First-principles data

Task: estimate the r2SCAN result for K₂SeBr₆ in Fm3̄m, No. 225 (-1% uniaxial strain along [111]).
Answer: strain energy per atom 0.290 meV per atom and uniaxial stress (tension positive) -0.255 GPa

Q: What does PBE give for Sc₂In₃GaN₆ in P4mm, No. 99 (-1.2% uniaxial strain along [001])?
A: The strain energy per atom is 1.142 meV per atom and the uniaxial stress (tension positive) is -2.436 GPa.

Task: estimate the rigid-ion Morse (force field) result for Zr₃TiO₈ in I4̄2m, No. 121 (+1.5% biaxial strain in the (001) plane).
Answer: strain energy per atom 9.435 meV per atom and mean biaxial stress (tension positive) 8.749 GPa

Q: What does LDA give for PbGePBr in Pmn2₁, No. 31 (-1% biaxial strain in the (010) plane)?
A: The strain energy per atom is 1.369 meV per atom and the mean biaxial stress (tension positive) is -0.934 GPa.

Q: What does BLYP give for Mo₇CrN₈ in P3m1, No. 156 (+1.2% biaxial strain in the (0001) plane)?
A: The strain energy per atom is 4.329 meV per atom and the mean biaxial stress (tension positive) is 5.429 GPa.

Task: estimate the PBEsol result for TaNO in C2/m, No. 12 (+1.6% uniaxial strain along [001], other dimensions held).
Answer: strain energy per atom 4.182 meV per atom and uniaxial stress (tension positive) 6.478 GPa

Task: estimate the PET-OMAD-S+D3(BJ) (machine-learned potential) result for a 2D sheet of Bi₄SeTe₅ (+1.2% uniaxial strain in its plane, at right angles to a shortest lattice vector).
Answer: strain energy per atom 0.622 meV per atom and 2D uniaxial stress σ (positive in tension) 0.531 N/m

Task: estimate the PET-OMAD-S (machine-learned potential) result for B2 YRh in Pm-3m (-2.25% uniaxial strain along [001], other dimensions held).
Answer: strain energy per atom 4.483 meV per atom and uniaxial stress (tension positive) -3.383 GPa

Q: What does GFN1-xTB (tight binding) give for In₅P₃As₂ in R3m, No. 160 (+2.4% biaxial strain in the (0001) plane)?
A: The strain energy per atom is 9.845 meV per atom and the mean biaxial stress (tension positive) is 2.402 GPa.

Task: estimate the EAM (force field) result for Pt₄Au₃ in R3m, No. 160 (+2% uniaxial strain along [0001]).
Answer: strain energy per atom 2.935 meV per atom and uniaxial stress (tension positive) 2.738 GPa

Task: estimate the PET-OMAD-S (machine-learned potential) result for TiSiC2 in R3m (+3.6% uniaxial strain along [0001]).
Answer: strain energy per atom 14.33 meV per atom and uniaxial stress (tension positive) 10.88 GPa

Task: estimate the PET-OMAD-S (machine-learned potential) result for Be₄TeO₇ in F4̄3m, No. 216 (-1% biaxial strain in the (111) plane).
Answer: strain energy per atom 2.320 meV per atom and mean biaxial stress (tension positive) -4.069 GPa

Task: estimate the CHGNet 0.3.0 (machine-learned potential) result for InAl₂P₃ in Cmc2₁, No. 36 (-1.5% biaxial strain in the (001) plane).
Answer: strain energy per atom 1.636 meV per atom and mean biaxial stress (tension positive) -0.804 GPa

Q: What does PET-OMat-S (machine-learned potential) give for GeSi₃C₄ in P3m1, No. 156 (-1% biaxial strain in the (0001) plane)?
A: The strain energy per atom is 3.723 meV per atom and the mean biaxial stress (tension positive) is -5.590 GPa.

Task: estimate the PBE+D3(BJ) result for In₄S₃Se₃ in P2/m, No. 10 (-1.5% biaxial strain in the (001) plane).
Answer: strain energy per atom 4.284 meV per atom and mean biaxial stress (tension positive) -1.942 GPa

Q: What does PET-OMat-S (machine-learned potential) give for Mn₂SeTe in P6̄m2, No. 187 (-0.8% biaxial strain in the (0001) plane)?
A: The strain energy per atom is 0.622 meV per atom and the mean biaxial stress (tension positive) is -0.558 GPa.